Calculated properties

WTaCN [Pmm2], neutral nitrogen-site vacancy, cell size N_atoms = 32 / PBE / average outward displacement of the defect's nearest neighbors: 0.008 Å / maximum host-atom displacement: 0.027 Å
VTiO3 [R3c] / LDA / max. atomic spin moment m_s: 1.117 Bohr magnetons
(111) Au surface [Fm-3m], 7.1 Å thick / WC (remark: doubtful: it includes the strain energy of another functional's geometry) / γ_surf: 1.01 J/m2; vs observed: Au (Fm-3m): mean surface energy 1.39 J/m² (at the melting point)
(001) Cu3Co surface [Cmcm], 5.3 Å thick / PBEsol / DOS near E_F (about ±0.2 eV): 0.915 states/eV per atom / near-E_F spin polarization: -64.85 % / max. atomic spin moment m_s: 1.732 Bohr magnetons
(001) Ta2HfSi6 surface [C222], 13.3 Å thick / r2SCAN / work function Φ: 4.16 eV
Hf2N2O [C2/m], (100) surface, 4.4 Å film / optB88-vdW / calculated minimum direct band gap: 2.046 eV
AlSc3N4 [R-3m], neutral aluminum-site vacancy, cell size N_atoms = 32 / PBEsol (remark: doubtful: the moment doesn't fit the electron count, so bands are partly filled on this k-mesh) / total magnetization of the cell: 0.839 Bohr magnetons / max. atomic spin moment m_s: 0.097 Bohr magnetons
(10-10) CdMgSe2 surface [P63mc], 11.2 Å thick / PBE / γ_surf: 0.41 J/m2
Na2O [Fm-3m], neutral O vacancy, 48-atom cell / HSE06@PBE / calculated widest DOS gap near the Fermi level E_F: 2.397 eV / calculated energy of the lowest unoccupied state relative to the highest occupied state: 1.613 eV
(110) NiPdCo surface [I4mm], 7.3 Å thick / MACE-MPA-0 (machine-learned potential) / γ_surf: 1.84 J/m2
(100) NiCo2Si6 surface [I4/mmm], 3.8 Å thick / PBEsol / electronic DOS g(E_F): 0.469 states/eV per atom
(100) ZrHfN surface [Pmn21], 8.1 Å thick / PBEsol / γ_surf: 2.54 J/m2
L12 Ni3Mn / PBEsol (remark: doubtful) / average Fermi velocity: 2.294 10⁵ m/s
ferroelectric LiNbO3 [R3c] / HSE06@PBE / calculated bandgap: 5.46 eV; vs observed: band gap 4.0 eV (approximate)
(11-20) ZrHfCN surface [R3m], 4.9 Å thick / PBE (remark: doubtful: it includes the strain energy of another functional's geometry) / γ_surf: 3.26 J/m2
CaN2 [I4/mmm] / PBE / DOS near E_F (about ±0.2 eV): 0.440 states/eV per atom / average Fermi velocity: 5.511 10⁵ m/s